DFT results

When gaseous ZrCpCl3⁺ (doublet, cation of: trichloro(cyclopentadienyl)zirconium) is calculated with ωB97X-D3(BJ), the smallest Cl–Zr–Cp bond angle is 103 deg and the widest Cl-Zr-Cp bond angle is 113 deg.